Within optB86b-vdW on r2SCAN geometries, dissolved Cr in NbN (P-6m2) (rich limits set by the pure elements or spontaneous vacancies, ignoring other compounds) (remark: not checked against measurements) is found to have an equilibrium activation energy of diffusion as an interstitial, from its most stable site (Nb-rich) of 8.47 eV and an equilibrium activation energy of diffusion as an interstitial, from its most stable site (N-rich) of 11.14 eV.
Within HSE06 on r2SCAN geometries, O on P's site at the In core of the perfect 60° dislocation in InP (F-43m) (Burgers vector 1/2⟨110⟩, line along ⟨110⟩, glide plane (111), core structure: glide set, with a 5/7 ring and a single period, one defect per 16.7 Å of line) (remark: the same calculation in r2SCAN missed its lab check in Si; includes the potential of a charged line, which depends on the cell) is found to have a binding energy to the dislocation (positive if they attract, Fermi level 0.24 eV above the valence band) of 0.79 eV and a binding energy to the dislocation (positive if they attract, Fermi level 1.2 eV above the valence band) of 1.40 eV.